Calculated properties

## LiNi2FeO4 (space group I4/mmm)
r2SCAN+U results
highest magnetic moment on any atom: 3.95 μ_B
net magnetization: 0.00 T
FM stabilisation energy against the most favourable competing order: -128 meV per magnetic atom